Computed values

Hf2ZnIn (P4/mmm) by rev-vdW-DF2 (remark: doubtful: it includes the strain energy of another functional's geometry) -> energy of formation -0.2 eV per atom
tetragonal Sr₃Sc₂O₅Te (P4/mmm) by N12 (remark: doubtful) -> hole mass (harmonic mean over directions) 0.623 m_e
In2AlPAs2 (Cm) by PBEsol -> lowest optical phonon at the zone centre (negative if imaginary) 58.56 cm⁻¹
rhombohedral In₂PAs (R3̄m) by TASK -> hole mass (harmonic mean over directions) 0.134 m_e
monoclinic B₈P₅Sb₃ (Pm) by PBEsol -> shear modulus (Hill average) 123.7 GPa, Young's modulus (Hill average) 286.7 GPa, Poisson's ratio (Hill average) 0.159, Vickers hardness (empirical estimate) 18.68 GPa, longitudinal speed of sound in a polycrystal 8.141 km/s, transverse speed of sound in a polycrystal 5.185 km/s
orthorhombic CsBrF₂ (Pnnm), +0.5% biaxial strain in the (010) plane by r2SCAN -> volume 28 Å³ per atom
tetragonal YScIn₂N₄ (P4/mmm), +3.6% biaxial strain in the (001) plane by PBEsol -> computed band gap 0.0 eV
Na2TlNbO4 (I-42m), -1% biaxial strain in the (001) plane by LDA -> energy relative to the unstrained cell 0.859 meV/atom, mean in-plane stress, positive in tension -0.892 GPa
cubic Li₂CuBi (F4̄3m) by HSE06 (remark: doubtful) -> computed smallest direct gap 0.212 eV
TlSnSe3 (P-31m) by r2SCAN+rVV10 (remark: doubtful: it includes the strain energy of another functional's geometry) -> energy of formation -0.2 eV per atom
monoclinic Ga₂Se₂S (Cm) by MACE-MPA-0+D3(BJ) (machine-learned potential) -> volume 22 Å³ per atom
trigonal Sn₂GeSTe₂ (P3m1), at 2 GPa by HSE06 -> computed band gap 0.5 eV
cubic MnRh₂Sb (Fm3̄m), on the lattice of MnCo2Sb by PBEsol+DMFT -> computed band gap 0.0 eV
orthorhombic Sc₂Zn₄AlGa₃ (C222) by PET-OMat-S (machine-learned potential) (remark: without LO-TO splitting) -> top optical phonon 308 cm⁻¹
cubic MgHfPtZn (F4̄3m) by r2SCAN -> density of states within about 0.2 eV of the Fermi level 0.426 states/eV per atom, mean Fermi velocity 4.558 10⁵ m/s, Drude plasma energy (mean over directions) 3.917 eV, resistivity times mean free path, ρλ (mean over directions) 15.29 10⁻¹⁶ Ω m²
trigonal Y₃As₂Bi (P3̄m1) by r2SCAN (remark: without LO-TO splitting) -> top optical phonon 203 cm⁻¹